| Crystal | Symmetry | Method | Result |
|---|---|---|---|
| GaCu4Mn | Cmmm | r2SCAN meta-GGA | shortest Cu–Cu distance 2.50 Å; minimum Cu–Ga interatomic distance 2.54 Å; minimum Mn–Cu interatomic distance 2.54 Å |
| NbVC2 | R-3m | r2SCAN meta-GGA | maximum sphere-projected spin moment 0.32 Bohr magnetons |